DFT results

HSE06 hybrid DFT run on Na2SrCl4 [Cmcm] finished: calculated direct band gap = 6.48 eV, calculated band gap with SOC = 6.47 eV
r2SCAN meta-GGA run on NaLiNb2Te4 [P-3m1] finished: calculated E_g^dir (with SOC) = 0.87 eV
r2SCAN shifted to the HSE06 gap run on Al2CaO7Sb2 [#155] finished: refractive index perpendicular to the c axis at 589 nm = 1.95, index of refraction for c-polarized light (589 nm) = 1.82
r2SCAN meta-GGA run on Ti2Fe2RuIrAl2 [P-4m2] finished: total spin magnetization with SOC = 0.67 μB per formula unit